{"compound": "UCdO4", "space_group": "Cmmm", "method": "HISS", "theoretical band gap [eV]": 4.8}
{"compound": "Sc4Pd3Zn", "space_group": "P4/mmm", "method": "DFT-PBEsol", "volume [Å³ per atom]": 18}